r2SCAN+rVV10 predicts that the polar Pca2₁ phase of ZrO2 with 6.25 cat.% In and 6.25 cat.% Ta (fully relaxed, single Zr28In2Ta2O64 SQS) has a volume per cation of 33.80 Å³ and a mean polar displacement of the anions from their fluorite sites of 0.286 Å.
transition-state theory on ωB97M-V//r2SCAN+rVV10 predicts that the reaction [C6H5N]H* + Ru(EtCp)2 → [C6H5N]Ru(EtCp)* + EtCpH (Ru(EtCp)2 = bis(ethylcyclopentadienyl)ruthenium) at a full inhibitor layer of aniline (bound by aniline + OH* → C6H6N* + H2O; 4.2 per nm²), less one molecule per cell, on amorphous HfO2 with 6.7×10¹⁴ OH/cm² (1.19 nm² slab cell, gas phase at 10 Pa) (remark: not checked against measurements; one patch of a glass that a learned potential made; with estimated vibrations) has a log10 of the surface reaction rate constant relative to the adsorbed state, k in s⁻¹, T = 250 °C of -17.5.
scalar-relativistic PBE0 predicts that a pair of neutral O and Na atoms in vacuum (collision treated classically, repulsive wall only, lowest state found, as a function of relative translational energy) (remark: not checked against measurements) has a cross section for momentum transfer at an energy of 100 eV of 1.66 Å², a cross section for momentum transfer at an energy of 300 eV of 0.867 Å², a cross section for momentum transfer at an energy of 1000 eV of 0.379 Å² and a cross section for momentum transfer at an energy of 3000 eV of 0.140 Å².
optB88-vdW//rev-vdW-DF2 predicts that the reaction Rh(acac)(cod)* → Rh(cyclo[CH2CH2CHCHCH2CHCHCH])(acac)* + H* on Rh(111) precovered with 5.1 H per nm² (1.57 nm² cell, acac: acetylacetonate, cod: 1,5-cyclooctadiene) (remark: the same calculation in rev-vdW-DF2 missed its lab check on clean surfaces' barriers; it binds differently on the clean surface) has a transition-state destabilisation relative to the clean surface, both energies referenced to the gas (positive = less stable) of 0.20 eV.
BEEF-vdW on rev-vdW-DF2 geometries gives an ordered monolayer of the thiol C6HF5S (R-SH → RS* + H*, R = pentafluorophenyl, H* on a surface anion) on bare (111)-oriented Cu2O surface (molecules packed at 3.23 per nm², 2 to a cell) (remark: this kind of calculation missed its lab check; such changes were mostly too negative; a non-stoichiometric surface may be more stable; the molecules pull a cation off the surface, and may etch it) a surface-dipole contribution to the work function change on coating (vacuum-level step, no band bending) of 0.21 eV.
HSE06 on r2SCAN geometries predicts that an In atom (bonded to 5 O at 2.09 to 2.22 Å) in amorphous multicomponent oxide with In, Ga and Zn cations in a mole ratio of 5:1:6 (non-defective cell, melt-quench realization 2) (remark: such values missed their lab check, which had only other elements; a learned potential made the glass; the sign means little, as η is near 1) has a QCC C_Q for In-115 of -156 MHz.
HISS gives O-site N with added H close to the a-Al2O3/a-InGaZn4O7 interface (6.4 Å deep in a-InGaZn4O7, measured from interface 1) (remark: one site in one model; a metastable level in HSE06; includes a wider rearrangement of the stack; the same calculation in HSE06 missed its lab check) a (+1/0) charge transition level above the VBM of amorphous InGaZn4O7 of 1.02 eV.
rev-vdW-DF2 gives the reaction Mo(CH2CHCH2)Cp(CO)2* → Mo(cyclo[CCHCHCHCH])(CH2CHCH2)(CO)2* + H* on Mo(110) precovered with 1.7 (Cp) per nm² (surface cell area 1.75 nm²) a C-H bond length in the transition state (breaking bond) of 1.45 Å, a magnitude of the imaginary vibrational wavenumber at the saddle point, slab kept rigid of 888 cm-1, a total net Bader charge of the adsorbed species in the TS geometry of -3.28 e and a ZPVE correction to the forward barrier height of -0.18 eV.
LAK on r2SCAN geometries gives an O atom (bonded to 4 Zn; 3.32 Å from the defect) at an O vacancy (charge +2; the missing O was bonded to 4 Zn; nearest metals Zn at 2.3 Å, Zn at 2.7 Å, Zn at 2.8 Å, Zn at 3.4 Å and Zn at 3.7 Å) in amorphous Ga-Zn mixed oxide with a molar Ga-to-Zn ratio of 1:5 (remark: such values missed their lab check; a learned potential made the glass) a ¹⁷O QCC (C_Q) of 2.21 MHz.
r2SCAN gives Ge (germanium) [Fd-3m, No. 227] (under (111)[-1-12] shear, all other stress components relaxed) (remark: past the first instability in r2SCAN) a frequency of the softest non-translational phonon mode in a small supercell under 24.5% shear strain (negative values denote imaginary modes) of 1.62 THz.
r2SCAN+rVV10 gives the reaction Zn* + 2 F* + 2 Sn(acac)2(g) → Zn vacancy + Zn(acac)2(g) + 2 SnF(acac)(g) at a top Zn atom (originally bonded to 5 F) on ZnF2(110) slab (1.65 nm² surface cell) (remark: this method missed its lab check on which materials etch) a net reaction energy per atom removed of 2.47 eV.
HSE06 predicts that O adatom on free-standing monolayer GaTe (remark: the same atoms are lower as another defect; not checked against measurements) has an E_form (neutral, from O2 gas) of -0.54 eV.